{"formula": "MnSeTeZn", "sg": "R3m", "xc": "r2SCAN+rVV10", "density of states effective mass for electrons [m_e]": 3.2, "CB effective density of states at room temperature [cm^-3]": 1.4e+20, "energy offset of the next same-spin conduction band [eV]": 0.14, "effective mass (holes) [m_e]": 0.60, "m_h* (DOS) [m_e]": 1.1, "valence band effective density of states N_v at room temperature [cm^-3]": 2.7e+19}